First-principles data

Crystal & Case & Method & Remark & Adsorption-induced change in vacuum level, ΔE$_{vac}$ [eV] \\
\hline
BCl3 adsorbed on Si(111), with one OH on each top Si atom & coverage 0.87 per nm², intact & r2SCAN+rVV10 & an idealized termination; a bond of the surface opens & 1.17 \\